Calculated properties

| compound | space group | case | method | Debye temperature from elastic constants [K] |
|---|---|---|---|---|
| Cd2PtO4 | Cmmm | on the lattice of Ca2PtO4 | DFT (PBEsol) | 319.5 |
| orthorhombic Li2HgSiS2Se2 | Fmm2, No. 42 | - | DFT (PBEsol) | 228.0 |
| orthorhombic Li2CdSiSe2Te2 | Fmm2, No. 42 | - | r2SCAN meta-GGA | 202.0 |
| orthorhombic Re5Ga | Cmmm, No. 65 | - | DFT (PBEsol) | 280.4 |